Computed values

formula & system & theory & remark & result \\
\hline
In-site Al near the a-HfO$_2$/a-In$_2$O$_3$ interface & 6.7 Å into the a-In$_2$O$_3$ from interface 1 & HISS & one site in one model; shallow levels aren't counted & stable charge state q for any E$_F$ in the a-In$_2$O$_3$ gap 0.00 e \\
the reaction HCOOH* + I* → HCOO* + HI* on Mo(110) & - & optB88-vdW//rev-vdW-DF2 & not checked against measurements & reaction energy for separately adsorbed reactants and products 1.32 eV \\
a-Zr$_2$Al$_2$O$_7$ & reaction Zr-O + H2O → Zr-OH + H-O of one molecule with one Zr-O bond, min. found across such bonds & rev-vdW-DF2 on r2SCAN+rVV10 geometries & the same calculation in r2SCAN+rVV10 missed its lab check on reaction energies; a learned potential made the glass; the search is unsure in glasses with a metal & E(product) − E(empty glass) − E(free molecule) -0.80 eV \\
amorphous Si$_3$N$_4$ with 4.3×10¹⁴ cm⁻² NH$_2$ and 4.3×10¹⁴ cm⁻² NH & reaction Hhfac → hfac* + H* (by O-H scission, opening one of the surface's Si-N bonds; Hhfac = hexafluoroacetylacetone (enol)), in-plane cell area 1.16 nm² & rev-vdW-DF2//r2SCAN+rVV10 & r2SCAN+rVV10 missed its lab check on barriers; its edge-sharing tetrahedra may be unusually reactive; one patch of a glass that a learned potential made; the slab has a lower form & transition-state energy relative to the adsorbed state 0.17 eV; transition-state energy referenced to the reactants at infinite separation -0.56 eV; highest barrier measured from an on-path minimum 0.48 eV \\